Computed values

ordered Hf0.5Zr0.5O2 (Pc, No. 7), complex formed by a substitutional scandium impurity at the hafnium site and a substitutional aluminum impurity at the hafnium site, polar orthorhombic phase, Hf and Zr in alternate (001) planes, charge -1, spin 1/2, about C1 symmetry, nucleus: Zr with 7 O at 2.02 to 2.33 Å, 2.33 Å from the atom with the most spin / DD-PBE0 on HSE06 geometries (remark: this charge is never the stable one) / ⁹¹Zr quadrupole coupling constant C_Q: -45.0 MHz / atomic spin population (Voronoi partitioning): -0.007 electrons
antiparallel vdW heterojunction of 1L MgCl2 on 1L SnS2 during interlayer slip from AbC-AcB to AbC-BaC, stacking sequence read from the bottom up, capital letters denote anions, lattice-matched by strain / DFT (LDA) (remark: not checked against measurements; the LDA lacks long-range dispersion) / interlayer adhesion energy in AbC AcB stacking: 7.50 meV/Å^2
GaN, substitutional technetium impurity at the gallium site, net charge +2, S = 1 spin state, roughly trigonal (C_3v) / r2SCAN on HSE06 geometries / sum of Ga atomic spin populations: 0.17 electrons / sum of N atomic spin populations: 0.44 electrons / sum of Tc atomic spin populations: 1.39 electrons
bilayer of ZrSSe (S-Zr-Se from the bottom) with its upper layer shifted 7/12 of the cell's long diagonal from AbC CaB stacking, lateral sites named A, B, C from below, anions in upper case, cations in lower case, AbC AbC at 1/3 / r2SCAN+rVV10 (remark: not checked against measurements) / interlayer sliding energy measured from the AbC AbC registry: 26.86 meV per unit cell / interlayer distance between facing atomic planes: 3.216 angstrom / potential step (top vacuum minus bottom vacuum): -157.8 mV
monoclinic ZrO2, complex formed by a substitutional nitrogen impurity at the oxygen site and a substitutional magnesium impurity at the zirconium site, charge 0, spin 1/2, on the O site with 3 Zr at a mean 2.09 Å, about C1 symmetry, nucleus: O with 3 Zr at 2.03 to 2.14 Å, 2.67 Å from the atom with the most spin / DD-PBE0 on HSE06 geometries / isotropic hyperfine interaction with the oxygen-17 nucleus: -11.9 MHz / ¹⁷O anisotropic HFCC A_aniso (A∥ = A_iso + 2A_aniso): -5.72 MHz / ¹⁷O quadrupole coupling constant: -0.55 MHz / atomic spin population (Voronoi partitioning): 0.034 electrons
cluster of 2 Ta atoms on adsorbate-free Si(100) in the p(2×2) buckled-dimer reconstruction, most stable structure located, not reacted with the substrate / rev-vdW-DF2 (remark: the same calculation in r2SCAN+rVV10 missed its lab check; may include a change of the surface itself; the intact adatom is only metastable; rests on an intact structure that is metastable against reacting with the surface) / E_b = [n E_adatom/slab − E_cluster/slab − (n − 1) E_slab]/n: -0.20 eV / detachment energy of one atom to an isolated adatom: -0.40 eV
clean rutile-type SnO2(110), etch step CCl4(g) → CCl3 (near the surface, with no covalent bond to it) + Cl (on 1 Sn), where the CCl3 is held as a cation (CCl4 breaking its C-Cl bond), 1.29 nm² surface cell / r2SCAN+rVV10 (remark: sensitive to the slab's thickness) / ZPE correction to E_a (adsorbed state → TS): 0.00 eV / ZPE correction to the transition-state energy relative to the separated reactants: 0.02 eV / zero-point contribution to the adsorption energy of the reactant: 0.02 eV
Mo3Si (Pm-3n, No. 223), substitutional cobalt impurity at the silicon site, rich limits from the elemental reference phases or the onset of spontaneous vacancy formation, neglecting secondary compound phases / PBEsol on r2SCAN geometries (remark: not checked against measurements) / Co impurity formation energy in the Mo-rich limit, referenced to bulk Co: 0.14 eV / Co impurity formation energy in the Si-rich limit, referenced to bulk Co: 1.62 eV
HCN on Si-terminated tetragonal WSi2(112) with 12.1 preadsorbed N atoms per nm², surface cell area 1.24 nm² / rev-vdW-DF2 (remark: the surface itself rearranges; the layer rearranges into a lower form than its reference; the layer has a lower arrangement that the search missed; may include a further rebuilding of the surface) / net Bader charge of the adsorbate: -1.89 e / ΔWF on adsorption: -0.12 eV / highest-frequency harmonic mode of the adsorbate: 3034 1/cm
ZnTe, substitutional tin impurity at the zinc site, overall spin moment 1 μB when the defect charge is +1, 0 μB when it is 0 / DFT (r2SCAN) (remark: such values missed their lab check) / E(q = +1, R_eq of q = 0) − E(q = +1, R_eq of q = +1): 0.23 eV / Huang–Rhys factor S for relaxation in charge state +1 from the geometry of charge state 0: 17 / effective vibrational quantum ħΩ at charge +1 along the generalized coordinate Q between charge states +1 and 0: 13 meV / E(q = 0, R_eq of q = +1) − E(q = 0, R_eq of q = 0): 0.25 eV / Huang–Rhys factor S for relaxation in charge state 0 from the geometry of charge state +1: 18 / effective vibrational quantum ħΩ at charge 0 along the generalized coordinate Q between charge states +1 and 0: 13 meV
lone Cr ad-atom on Au(111) / r2SCAN+rVV10 (remark: this method missed its lab check on barriers) / lowest-barrier direction's hop activation energy: 0.065 eV
HCHO(ads) → HCO(ads) + H(ads) on Ru(0001) with 1.3 nm⁻² of preadsorbed hexafluoroacetylacetonate, 1.59 nm² cell, hfac: hexafluoroacetylacetonate / optB88-vdW//rev-vdW-DF2 (remark: the same calculation in rev-vdW-DF2 missed its lab check on clean surfaces' barriers; any barrier to entering the layer is left out) / apparent activation energy relative to the gas-phase reactant: -1.23 eV
a bilayer of GaSe-type In2SeTe (Te-In-In-Se from the bottom) on GaSe-type In2SeTe (Se-In-In-Te from the bottom) midway between AbbA BaaB and AbbA CbbC stacking, sites lettered from the bottom, anions in capitals / DFT (LDA) (remark: not checked against measurements) / energy vs. the AbbA BaaB stacking: 28.04 meV per unit cell / interlayer distance between facing atomic planes: 3.316 angstrom
the gas-phase dissociative ionization e⁻ + Cr(C6H6) → Cr + C6H6⁺ + 2 e⁻ / CCSD(T)//ωB97X-D3(BJ) (remark: not checked against measurements) / thermochemical threshold at 0 K: 9.54 eV
Al on the Ti sublattice at the Σ5 symmetric tilt grain boundary with (210) boundary plane and [001] tilt axis in rock-salt TiN, one impurity atom per 0.80 nm² / DFT (r2SCAN) (remark: not checked against measurements) / Rice-Wang embrittlement energy per solute atom, signed negative for embrittlers and positive for cohesion enhancers, solute at its lowest-energy site on either fracture surface: 0.03 eV / ΔW_sep (solute at its lowest-energy fracture-surface site): 0.01 J m⁻² / energy to transfer the solute from a substitutional site in bulk TiN to its most stable site on either fracture surface: -0.01 eV
CH2NH on the θ-CuAl2(101) surface terminated by Al and Cu / rev-vdW-DF2 / nearest surface Al distance from adsorbate C: 2.01 angstrom / nearest surface Al distance from adsorbate N: 1.91 angstrom / nearest surface Cu distance from adsorbate N: 2.04 angstrom / longest intra-adsorbate C-H bond length: 1.11 angstrom / r(C–N) within the adsorbate: 1.49 angstrom / r(N–H) within the adsorbate: 1.03 angstrom